DFT results

1. a single Zn adatom at an A step (with a square microfacet) of Pd(111): transition-state theory on r²SCAN+rVV10 with PBEsol's prefactor (remark: this method missed its lab check on barriers; the slab's magnetism may be an artefact) k_terrace per path for hopping (T = 25 °C) 1.6e+10 s⁻¹, k_terrace per path for hopping (T = 100 °C) 4.3e+10 s⁻¹